1. orthorhombic Ag$_2$SnTeSe$_2$ [Cmc2$_1$]: HSE06+D3 average volume per atom 28.3 Å3/atom
2. trigonal Na$_2$LiCl$_2$ [P$\bar{3}$m1], (01$\bar{1}$2) surface plane: r2SCAN+rVV10 surface energy 0.28 J/m2